Simulation summary

We ran harmonic transition-state theory on RPBE//rev-vdW-DF2 on the reaction Rh(Me-amd)(CO)* → Rh(Me-amd)* + CO* on Si-terminated MnP-type RhSi(011) (axes b < a < c) precovered with 15.2 Si per nm² (1.58 nm² cell, Me-amd: N,N'-dimethylacetamidinate) (remark: the surface itself rearranges; an adsorbed state may be short-lived; the barrier may be far too high, as the path may not begin at the reactant's lowest pose) and found that its 200 °C forward rate constant, log10(k/s⁻¹) is 4.1, its 300 °C forward rate constant, log10(k/s⁻¹) is 5.7 and its 400 °C forward rate constant, log10(k/s⁻¹) is 6.8.
When the reaction AlH2(EtCp)* → AlH(EtCp)* + H* on Al/Ru-terminated RuAl(110) is calculated with harmonic transition-state theory on r2SCAN+rVV10//rev-vdW-DF2 (remark: the same calculation in rev-vdW-DF2 missed its lab check on barriers; an adsorbate's ring lies on the surface, and has nearly left its metal; the slab's lower magnetic state isn't used), the 200 °C forward rate constant, log10(k/s⁻¹) is 12.4, the 300 °C forward rate constant, log10(k/s⁻¹) is 12.6 and the 400 °C forward rate constant, log10(k/s⁻¹) is 12.7.
When the Rh(cod)(Cp)* → Rh(cyclo-CCH2CH2CHCHCH2CH2CH)(Cp)* + H* step on Rh(100) (cod: 1,5-cyclooctadiene) is calculated with harmonic transition-state theory on rev-vdW-DF2 (remark: this method missed its lab check on barriers; only an estimate, as no saddle converged), the 200 °C forward rate constant, log10(k/s⁻¹) is 7.7, the 300 °C forward rate constant, log10(k/s⁻¹) is 8.4, the 400 °C forward rate constant, log10(k/s⁻¹) is 9.0 and the log₁₀ of the surface reaction probability per collision from the gas phase at 300 °C is 0.0.
We ran harmonic transition-state theory on rev-vdW-DF2 on the reaction H2* → 2 H* on Al-terminated Al3Ta(110) precovered with 21.5 H per nm² (in-plane cell area 1.4 nm²) (remark: this method missed its lab check on clean surfaces' barriers; the barrier may be too high, as the path starts above the reactants' lowest state; the layer rearranges into a higher form than its reference, and a lower one may exist; the layer is metastable) and found that its 200 °C forward rate constant, log10(k/s⁻¹) is -3.3, its 300 °C forward rate constant, log10(k/s⁻¹) is -0.9, its 400 °C forward rate constant, log10(k/s⁻¹) is 0.7 and its log10(reaction probability per collision from the gas) at 300 °C, site blocking by the layer ignored is -13.0.
When the reaction Al(CH3CH(CH2)CH3)2(Me-amd)* → Al(CH3CH(CH2)CH3)(Me-amd)* + CH3CH(CH2)CH3* on Al-terminated NiAl(100) (Me-amd: N,N'-dimethylacetamidinate) is calculated with harmonic transition-state theory on RPBE//rev-vdW-DF2 (remark: the saddle is mainly another motion than the bond's breaking), the 200 °C forward rate constant, log10(k/s⁻¹) is 10.8, the 300 °C forward rate constant, log10(k/s⁻¹) is 11.1, the 400 °C forward rate constant, log10(k/s⁻¹) is 11.4, the log10 of the reverse reaction rate per site in s⁻¹ at unit coverages and 300 °C is 0.3 and the log₁₀ of the surface reaction probability per collision from the gas phase at 300 °C is -5.2.
We ran harmonic transition-state theory on RPBE//rev-vdW-DF2 on the reaction Ni(dmap)2* → Ni(CH3N(CH3)CH2C(CH3)O)(dmap)* + H* on Ni/Si-terminated NiSi(111) (dmap: 1-dimethylamino-2-propoxide) and found that its 200 °C forward rate constant, log10(k/s⁻¹) is -7.5, its 300 °C forward rate constant, log10(k/s⁻¹) is -4.0, its 400 °C forward rate constant, log10(k/s⁻¹) is -1.5, its log10 of the reverse reaction rate per site in s⁻¹ at unit coverages and 300 °C is 6.1 and its log₁₀ of the surface reaction probability per collision from the gas phase at 300 °C is 0.0.
We ran harmonic transition-state theory on optB88-vdW//rev-vdW-DF2 on the reaction cyclo[CCHCHCHCH]* → CHCHCHCCH* on Co/Si-terminated CoSi2(110) (remark: the same calculation in rev-vdW-DF2 missed its lab check on barriers; the saddle is mainly another motion than the bond's breaking) and found that its 200 °C forward rate constant, log10(k/s⁻¹) is 1.5, its 300 °C forward rate constant, log10(k/s⁻¹) is 3.5, its 400 °C forward rate constant, log10(k/s⁻¹) is 5.0 and its common logarithm of the rate constant of the back reaction in s⁻¹ at 300 °C is -0.1.
When the reaction Ir(cod)(Cp)* → Ir(cod)* + (Cp)* on Ir(211) precovered with 7.7 O per nm² (1.82 nm² cell, cod: 1,5-cyclooctadiene) is calculated with harmonic transition-state theory on RPBE//rev-vdW-DF2 (remark: DFT didn't follow the whole path; may be too fast, as any rise to the separated fragments isn't counted), the 200 °C forward rate constant, log10(k/s⁻¹) is 0.4, the 300 °C forward rate constant, log10(k/s⁻¹) is 2.5 and the 400 °C forward rate constant, log10(k/s⁻¹) is 4.0.
We ran harmonic transition-state theory on optB88-vdW//rev-vdW-DF2 on the reaction Hf(NH3)Cp2Cl2* → Hf(NH2)Cp2Cl2* + H* on Hf/N-terminated HfN(100) (remark: the same calculation in rev-vdW-DF2 missed its lab check on barriers; the barrier may be far too high, as the path may not begin at the reactant's lowest pose; only an estimate, as no saddle converged) and found that its 200 °C forward rate constant, log10(k/s⁻¹) is 7.7, its 300 °C forward rate constant, log10(k/s⁻¹) is 8.6 and its 400 °C forward rate constant, log10(k/s⁻¹) is 9.2.
We ran harmonic transition-state theory on r2SCAN+rVV10//rev-vdW-DF2 on the reaction Ti(CH3)(NH3)Cp2* → Ti(CH3)Cp2* + NH3* on N/Ti-terminated TiN(100) (remark: the same calculation in rev-vdW-DF2 missed its lab check on barriers) and found that its 200 °C forward rate constant, log10(k/s⁻¹) is 10.6, its 300 °C forward rate constant, log10(k/s⁻¹) is 11.2, its 400 °C forward rate constant, log10(k/s⁻¹) is 11.5 and its log10 of the reverse reaction rate per site in s⁻¹ at unit coverages and 300 °C is 2.0.
When the reaction Ti(N(CH3)2)4* + H* → Ti(N(CH3)2)3* + HN(CH3)2* on Si/Ti-terminated C54-TiSi2(131) (axes a < b < c) is calculated with harmonic transition-state theory on RPBE//rev-vdW-DF2 (remark: only an estimate, as no saddle converged), the log10 of the forward rate constant in site⁻¹ s⁻¹ at 200 °C and unit coverages is 10.7, the log10 of the forward rate constant in site⁻¹ s⁻¹ at 300 °C and unit coverages is 11.4, the log10 of the forward rate constant in site⁻¹ s⁻¹ at 400 °C and unit coverages is 12.0 and the log10 of the reverse reaction rate per site in s⁻¹ at unit coverages and 300 °C is -11.1.
We ran harmonic transition-state theory on RPBE//rev-vdW-DF2 on the reaction CoCp(CO)2* → Co(cyclo[CCHCHCHCH])(CO)2* + H* on Co/Si-terminated CoSi(100) precovered with 5.1 CH3 per nm² (1.56 nm² cell) (remark: may be too fast, as any rise to the separated fragments isn't counted; the reactant is unbound in this method, so this means little) and found that its 200 °C forward rate constant, log10(k/s⁻¹) is 9.4, its 300 °C forward rate constant, log10(k/s⁻¹) is 10.0 and its 400 °C forward rate constant, log10(k/s⁻¹) is 10.4.
We ran harmonic transition-state theory on r2SCAN+rVV10//rev-vdW-DF2 on the decomposition of MoF5* to MoF4* + F* over silicon-terminated Mo3Si(110) with preadsorbed iodine (5.2 atoms/nm²) (in-plane cell area 1.35 nm²) (remark: the same calculation in rev-vdW-DF2 missed its lab check on clean surfaces' barriers; may be too fast, as any rise to the separated fragments isn't counted) and found that its 200 °C forward rate constant, log10(k/s⁻¹) is 8.1, its 300 °C forward rate constant, log10(k/s⁻¹) is 8.9, its 400 °C forward rate constant, log10(k/s⁻¹) is 9.6 and its log10(reaction probability per collision from the gas) at 300 °C, site blocking by the layer ignored is 0.0.
We ran harmonic transition-state theory on optB88-vdW//rev-vdW-DF2 on the elementary step CH3CH2CH2CH2* + * → CH3CH2CH2CH* + H* on Ni2Al3(10-11) with Al termination (remark: the same calculation in rev-vdW-DF2 missed its lab check on barriers) and found that its 200 °C forward rate constant, log10(k/s⁻¹) is -1.1, its 300 °C forward rate constant, log10(k/s⁻¹) is 1.4, its 400 °C forward rate constant, log10(k/s⁻¹) is 3.1 and its log10 of the reverse reaction rate per site in s⁻¹ at unit coverages and 300 °C is 0.0.
We ran harmonic transition-state theory on r2SCAN+rVV10//rev-vdW-DF2 on the reaction CHNH2* → CNH2* + H* on Al/Cu-terminated η2-CuAl(001) (axes b < c < a) (remark: the same calculation in rev-vdW-DF2 missed its lab check on barriers) and found that its 200 °C forward rate constant, log10(k/s⁻¹) is -1.9, its 300 °C forward rate constant, log10(k/s⁻¹) is 0.9, its 400 °C forward rate constant, log10(k/s⁻¹) is 2.9 and its log10 of the reverse reaction rate per site in s⁻¹ at unit coverages and 300 °C is 8.1.
When the reaction MoBr4* + H* → MoBr3* + HBr* on Si-terminated Mo5Si3(110) is calculated with harmonic transition-state theory on rev-vdW-DF2 (remark: this method missed its lab check on barriers; the path's real top is probably higher; only an estimate, as no saddle converged), the log10 of the forward rate constant in site⁻¹ s⁻¹ at 200 °C and unit coverages is -13.3, the log10 of the forward rate constant in site⁻¹ s⁻¹ at 300 °C and unit coverages is -8.3, the log10 of the forward rate constant in site⁻¹ s⁻¹ at 400 °C and unit coverages is -4.8 and the log10 of the reverse reaction rate per site in s⁻¹ at unit coverages and 300 °C is -11.0.